Q: What does PBEsol give for ordered TiMnCoSn₀.₂₅Ge₀.₇₅ (P4̄3m)?
A: The polycrystalline transverse sound velocity is 3.721 km s⁻¹ and the Debye characteristic temperature from elastic data is 535.1 K.

Q: What does PBEsol give for Ta5Mn4Fe (P4/mmm)?
A: The polycrystalline transverse sound velocity is 2.776 km s⁻¹ and the Debye characteristic temperature from elastic data is 385.2 K.

Task: estimate the PET-MAD-S 1.6 (machine-learned potential) result for Be2Zn2Te3S (Cm).
Answer: polycrystalline transverse sound velocity 2.506 km s⁻¹ and Debye characteristic temperature from elastic data 290.2 K

Q: What does PET-MAD-S 1.6 (machine-learned potential) give for ordered Sc₀.₁Ga₀.₁Al₀.₈N (Cm)?
A: The polycrystalline transverse sound velocity is 5.640 km s⁻¹ and the Debye characteristic temperature from elastic data is 840.6 K.

Task: estimate the PBEsol result for CoNi₅Cu₄ (P4/mmm).
Answer: polycrystalline transverse sound velocity 2.977 km s⁻¹ and Debye characteristic temperature from elastic data 450.4 K

Q: What does PBEsol give for Li₂YLuF₈ (I4̄)?
A: The polycrystalline transverse sound velocity is 2.551 km s⁻¹ and the Debye characteristic temperature from elastic data is 375.8 K.

Task: estimate the r2SCAN result for BeZn₃Se₂S₂ (Cmm2).
Answer: polycrystalline transverse sound velocity 2.904 km s⁻¹ and Debye characteristic temperature from elastic data 356.9 K

Q: What does PBEsol give for In4AlP5 (I-4m2)?
A: The polycrystalline transverse sound velocity is 2.812 km s⁻¹ and the Debye characteristic temperature from elastic data is 322.4 K.

Task: estimate the r2SCAN result for Ba₂SnPbRh₂Ge₄ (Amm2).
Answer: polycrystalline transverse sound velocity 2.148 km s⁻¹ and Debye characteristic temperature from elastic data 249.8 K

Task: estimate the PET-MAD-S 1.6+D3(BJ) (machine-learned potential) result for MgHgZn2TeSe3 (P1).
Answer: polycrystalline transverse sound velocity 1.902 km s⁻¹ and Debye characteristic temperature from elastic data 213.7 K

Task: estimate the PET-MAD-S 1.6 (machine-learned potential) result for Mg₄Ag₂Au₄InHg (P2/m).
Answer: polycrystalline transverse sound velocity 1.420 km s⁻¹ and Debye characteristic temperature from elastic data 180.8 K

Q: What does r2SCAN give for Li6Ac2AsP3 (Cm)?
A: The polycrystalline transverse sound velocity is 2.964 km s⁻¹ and the Debye characteristic temperature from elastic data is 362.0 K.

Task: estimate the PBEsol result for LaIrCoO₆ (P312).
Answer: polycrystalline transverse sound velocity 2.601 km s⁻¹ and Debye characteristic temperature from elastic data 375.4 K

Task: estimate the PET-OMat-S (machine-learned potential) result for ordered Mo₀.₇₅W₀.₂₅SiGe (Immm).
Answer: polycrystalline transverse sound velocity 4.089 km s⁻¹ and Debye characteristic temperature from elastic data 551.0 K

Task: estimate the MACE-MPA-0 (machine-learned potential) result for Fe₅W₃B₈ (C2).
Answer: polycrystalline transverse sound velocity 3.592 km s⁻¹ and Debye characteristic temperature from elastic data 572.6 K

Task: estimate the PBEsol result for Al3InO6 (C2/m).
Answer: polycrystalline transverse sound velocity 3.869 km s⁻¹ and Debye characteristic temperature from elastic data 601.3 K

Q: What does PBEsol give for KAuCdS2 (P2/c)?
A: The polycrystalline transverse sound velocity is 1.312 km s⁻¹ and the Debye characteristic temperature from elastic data is 149.0 K.

Q: What does PBEsol give for KAs₂ (C2/m)?
A: The polycrystalline transverse sound velocity is 1.764 km s⁻¹ and the Debye characteristic temperature from elastic data is 191.8 K.

Q: What does r2SCAN give for LaYSn₂ (Pm)?
A: The polycrystalline transverse sound velocity is 2.272 km s⁻¹ and the Debye characteristic temperature from elastic data is 242.5 K.

Task: estimate the SevenNet-l3i5 (machine-learned potential) result for Ag₂Cu₃AuI₈ (C2).
Answer: polycrystalline transverse sound velocity 0.904 km s⁻¹ and Debye characteristic temperature from elastic data 90.74 K

Q: What does PBEsol give for ordered Sc₀.₅Al₀.₂₅In₀.₂₅N (Pm)?
A: The polycrystalline transverse sound velocity is 3.346 km s⁻¹ and the Debye characteristic temperature from elastic data is 471.0 K.

Q: What does MACE-MPA-0 (machine-learned potential) give for ordered AlP₀.₈Sb₀.₂ (Imm2)?
A: The polycrystalline transverse sound velocity is 3.764 km s⁻¹ and the Debye characteristic temperature from elastic data is 445.3 K.

Task: estimate the PBEsol result for Cr₃OsS₄ (P1̄).
Answer: polycrystalline transverse sound velocity 3.506 km s⁻¹ and Debye characteristic temperature from elastic data 489.5 K

Task: estimate the PET-OMat-S (machine-learned potential) result for Fe9Al8In4 (P1).
Answer: polycrystalline transverse sound velocity 3.070 km s⁻¹ and Debye characteristic temperature from elastic data 413.7 K

Q: What does MACE-MPA-0+D3(BJ) (machine-learned potential) give for ordered Al₀.₂₅In₀.₇₅O (Amm2)?
A: The polycrystalline transverse sound velocity is 2.151 km s⁻¹ and the Debye characteristic temperature from elastic data is 280.7 K.

Q: What does PET-MAD-S 1.6 (machine-learned potential) give for Hf₄Bi₃Sb₅ (Fmm2)?
A: The polycrystalline transverse sound velocity is 1.786 km s⁻¹ and the Debye characteristic temperature from elastic data is 203.3 K.

Q: What does PBEsol give for FePd₈ (I4/mmm)?
A: The polycrystalline transverse sound velocity is 2.465 km s⁻¹ and the Debye characteristic temperature from elastic data is 339.7 K.

Task: estimate the PET-OMat-S (machine-learned potential) result for Y₅Sc₃C₂N₂S₄ (Cm).
Answer: polycrystalline transverse sound velocity 4.132 km s⁻¹ and Debye characteristic temperature from elastic data 528.3 K

Q: What does PET-OMat-S (machine-learned potential) give for BaPb₃Ca₄Te₈ (I4/mmm)?
A: The polycrystalline transverse sound velocity is 1.923 km s⁻¹ and the Debye characteristic temperature from elastic data is 193.7 K.

Q: What does PBEsol give for KRb₂Ag₃O₆ (P2/m)?
A: The polycrystalline transverse sound velocity is 2.043 km s⁻¹ and the Debye characteristic temperature from elastic data is 266.5 K.

Q: What does EAM (force field) give for Ta₈Ni₃Pt (P422)?
A: The polycrystalline transverse sound velocity is 1.812 km s⁻¹ and the Debye characteristic temperature from elastic data is 241.1 K.

Q: What does MACE-MPA-0 (machine-learned potential) give for YNp3H8 (Pm-3m)?
A: The polycrystalline transverse sound velocity is 1.792 km s⁻¹ and the Debye characteristic temperature from elastic data is 259.9 K.